gaseous SnH3(NEt2), name: (diethylamido)trihydridotin | ωB97X-D3(BJ) | ∠(H–Sn–N)_max: 111 deg